First-principles data

1. Cu2OF2 (space group Fddd): r2SCAN magnetization M 0.00 μB per atom
2. CaCu3Ir4O12 (space group Im-3): r2SCAN magnetization M 0.05 μB per atom
3. Rb4CuPu3O12 (space group P1): r²SCAN+U magnetization M 0.15 μB per atom
4. Na3Mg2US6 (space group C2/m): r2SCAN magnetization M 0.00 μB per atom
5. Au2Am(SO4)4 (space group C2/m): r2SCAN magnetization M 0.30 μB per atom
6. ZrV3S6 (space group P6322): r2SCAN magnetization M 0.10 μB per atom
7. ScCo6Ge6 (space group Imm2): r2SCAN magnetization M 0.00 μB per atom
8. NiPt9Sn2 (space group P4/mmm): r2SCAN magnetization M 0.19 μB per atom